Simulation summary

Mn₂Si (P-62m, no. 189) / r²SCAN / imaginary part of the dielectric constant due to interband transitions at 3 eV: 14 / imaginary part of the dielectric constant due to interband transitions at 5 eV: 7.1